Computed values

Crystal; Space group; Functional; Remark; Total magnetic moment per atom [μ_B/atom]
cubic Ag2MoO4 (silver(I) molybdate); Fd-3m; r2SCAN+rVV10; -; 0.00
rhombohedral Ge3As2Se6; R-3m; vdW-DF-cx; -; 0.00
Pt5Ge2; C2/c; r2SCAN meta-GGA; -; 0.00
CrTeSe4; P2/m; r2SCAN+rVV10; the magnetic order is undecided; 0.36
BaCuSiTe3; Pc; r2SCAN meta-GGA; -; 0.00
orthorhombic Ti2Ge3; Immm; r2SCAN meta-GGA; -; 0.00
tetragonal Ho5ZnIn4; P4/mmm; r2SCAN meta-GGA; "4f moments left out; the magnetic order is undecided"; 0.02
cubic LiPd6Ge; Fm-3m; r2SCAN meta-GGA; -; 0.00
triclinic Mn16TiSi15O48; P1; r2SCAN+U; -; 0.00
monoclinic Sr4Cu2O7; C2/m; r2SCAN meta-GGA; -; 0.00
Mg4MnTe4Se; I-4; r2SCAN+rVV10; -; 0.00
hexagonal Ni2HfSi; P63/mmc; r2SCAN meta-GGA; the magnetic order is undecided; 0.04
orthorhombic LaNiAg; Cmcm; r2SCAN meta-GGA; -; 0.00
Hf7N8; P-1; r2SCAN meta-GGA; -; 0.00
Pd8Ge; I4/mmm; r2SCAN meta-GGA; -; 0.00
Ag2VO2(PO4); C2/m; HSE06 hybrid DFT; -; 0.00